First-principles data

Fe5B2 [Cmmm], interstitial F
functional: r2SCAN
binding energy of one added F atom: -0.52 eV
volume that one added F atom takes up: 15.7 Å³
change of the cell's net moment with one F atom added: 2.23 μB

ordered Hf0.75Zr0.25N [P63/mmc], F interstitial defect
functional: r2SCAN
binding energy of one added F atom: 1.47 eV
volume that one added F atom takes up: 10.1 Å³
change of the cell's net moment with one F atom added: 0.00 μB